DFT (PBEsol) run on hexagonal yttrium disilicide, Bi_Si, sublattice concentration 1/16 (remark: doubtful) finished: substitutional energy = 1.92 eV
PET-OMat-S+D3(BJ) (machine-learned potential) run on monoclinic Al5As3GaP3 in #6, neutral V_As (site 1 of 3), 24-atom supercell, referenced to the pure elements finished: formation energy = 3.63 eV
hybrid DFT (HSE06) run on Mg4SeO3 in Pm-3m finished: average volume per atom = 12.5 Å^3/atom
PBEsol+DMFT run on PdV2Te6 in C2/m, sheet, 2 layers finished: maximum PM-phase persistent d-shell moment = 1.377 μ_B, maximum short-time (τ = 0) d-shell moment = 2.261 μ_B, m*/m_band = 2.431
DFT (PBEsol) run on tetragonal CoMnNi2 in #123 finished: bulk modulus B = 206 GPa
hybrid DFT (HSE06) run on tetragonal Ba2InOSr in #123, Zr_Ba, sublattice concentration 1/12 finished: average DOS within approximately ±0.4 eV of the Fermi level = 0.465 states/eV per atom
DFT (r2SCAN) run on epsilon-molybdenum trioxide, Bi_Mo, sublattice concentration 1/8 finished: M_tot per cell = 1 μ_B, maximum atom-resolved spin moment = 0.883 μ_B
hybrid DFT (HSE06) run on hexagonal lanthanum fluorosulfide(11-20) slab in #187, 4.1-Å-thick slab finished: electron affinity = 4.75 eV
DFT (PBEsol) run on Ca2CoNiO2 in I-42m finished: ΔH_f = -1.41 eV/atom
PBEsol+DMFT run on LaRhSn in P31m, Ga substituting for Sn, 1 in 9 finished: maximum PM-phase persistent d-shell moment = 0.052 μ_B, maximum short-time (τ = 0) d-shell moment = 1.178 μ_B
DFT (r2SCAN) run on tetragonal Ba4InMg(110) slab in #123, 9.0-Å-thick slab finished: surface energy σ = 0.40 J m-2
DFT (r2SCAN) run on monoclinic La3O6ScY2 in #12 finished: mixing enthalpy with respect to R-3m LaYO2 and R-3m LaScO2 = 4.625 meV per atom
HSEsol run on tetragonal Co2Nb3W in #123 finished: calculated band gap = 0.00 eV
hybrid DFT (HSE06) run on Sc3Se, (001) film, about 8 Å thick, with Al for the outermost Sc finished: average DOS within approximately ±0.2 eV of the Fermi level = 0.498 states/eV per atom
r2SCAN+rVV10 run on Ba3OS2 in P-3m1, neutral Ba vacancy (next to 3 O and 3 S), 24-atom cell finished: M_tot per cell = 2 μ_B, maximum atom-resolved spin moment = 0.185 μ_B
HSEsol run on rhombohedral Nb2O11W2 in #166, freestanding sheet, number of layers: 1 finished: calculated band gap = 3.76 eV